According to r2SCAN meta-GGA, Ni solute at the CSL-matched Mo(110)‖Ru(0001) interface (lowest-energy site, 1 solute per 1.05 nm², 15:16 coincidence of surface cells, 24.7° rotation, Ru strained 3% and 0.9%) (remark: an idealized interface, with no sites tried inside the Ru) has a shortest Ni-Mo distance from the solute of 2.51 Å, a shortest Ni-Ru distance from the solute of 2.53 Å, a Bader charge of the Ni solute of -0.49 e, a Hirshfeld magnetic moment of the Ni solute of 0.00 μB and a Voronoi volume of the Ni solute of 15.0 Å³.